Computed values

| Crystal | Symmetry | Case | Theory | Span of ¹⁹F's shielding [ppm] |
|---|---|---|---|---|
| BaNiF6 | R-3m | element: F | an NMR calculation (GIPAW in r2SCAN-L) | 33 |